DFT results

Task: estimate the PBEsol on HSE06 geometries result for a defect pair of a substitutional yttrium impurity at the hafnium site and a substitutional tungsten impurity at the hafnium site in monoclinic HfO2 [P2_1/c] (charge -1, spin 1, about C1 symmetry, nucleus: Hf with 7 O at 2.05 to 2.25 Å, 3.41 Å from the atom with the most spin) (remark: hardly checked against measurements for such a metal; the isotropic part lacks core polarization).
Answer: isotropic ¹⁷⁷Hf hyperfine coupling a 9.81 MHz and axial ¹⁷⁷Hf hyperfine coupling b (A∥ = a + 2b) -0.27 MHz